First-principles data

Calculations on potassium sodium titanium telluride (K₂Na₂TiTe₄) [C222] with AM05 (remark: doubtful: it includes the strain energy of another functional's geometry) yield an E_f of -0.84 eV atom⁻¹. With PBEsol, we obtain for ordered Ta₀.₅Nb₀.₅Zn [P4/mmm] an E_f of -0.05 eV atom⁻¹. With PET-OMat-S (machine-learned potential), we obtain for VIr2Ga [Fm-3m] an E_f of -0.32 eV atom⁻¹. Calculations on MgZn₄S₃Te₂ [Imm2] with PBEsol yield an E_f of -0.70 eV atom⁻¹. With rVV10, we obtain for Ge₂MnSe₄ [R-3m] an E_f of -0.32 eV atom⁻¹. Calculations on HfZrTa2Si2 [Fmm2] with LDA yield an E_f of -0.71 eV atom⁻¹. Calculations on Sr₃AlO₄F [I4/mcm] with SevenNet-0+D3(BJ) (machine-learned potential) yield an E_f of -3.21 eV atom⁻¹. Calculations on Sr4Ga2Al [R-3m] with BEEF-vdW yield an E_f of -0.22 eV atom⁻¹. Calculations on sodium gold sulfide (NaAuS₂) [Pmmm] with PBEsol yield an E_f of -0.44 eV atom⁻¹. Calculations on In3GaAl3Sb7 [R3m] with LDA (remark: doubtful: it includes the strain energy of another functional's geometry) yield an E_f of -0.13 eV atom⁻¹. With r2SCAN, we obtain for the Ta-Co-Al compound TaCo₂Al [P4/mmm] an E_f of -0.31 eV atom⁻¹. With PET-OMat-S+D3(BJ) (machine-learned potential), we obtain for RbCdSbBr5Cl [P1] an E_f of -1.26 eV atom⁻¹.